compound & space group & system & functional & remark & Ti-rich equilibrium activation enthalpy of diffusion via V_Al, with its most stable site as the zero of energy [eV] & Q (V_Al mechanism, equilibrium, Al-rich, from the most stable site) [eV] \\
\hline
TiAl3 & I4/mmm & dissolved Be, rich limits set by the pure elements or spontaneous vacancies, ignoring other compounds & r²SCAN & this method missed its lab check; this route is in doubt & 3.11 & 3.69 \\